crystal  symmetry  method  cell volume per atom [Å3/atom]
Sr3Bi2Si3S12  Ia-3d  r2SCAN+rVV10  24.2
PdSeS  P212121  r2SCAN+rVV10  20.5
Li3Al2O4  P-3m1  DFT (r2SCAN)  9.2
Sm2Ru2Sn  C2/c  DFT (r2SCAN)  22.3
Li4MoFe8  I4/m  DFT (r2SCAN)  13.3
Ba2HfNb4O9  P4/mmm  DFT (r2SCAN)  13.6
Mg10Sb2Te7  R-3m  r2SCAN+rVV10  26.1
Ti9Be4C9  R-3m  DFT (r2SCAN)  9.3